DFT (r2SCAN) predicts that monoclinic AgInSn3 intermetallic [C2/m] has an interband ε2 at 3 eV of 9.7 and an interband ε2 at 5 eV of 2.4.
DFT (r2SCAN) predicts that La2ZnIn3 [Fmmm] has an interband ε2 at 3 eV of 12 and an interband ε2 at 5 eV of 8.7.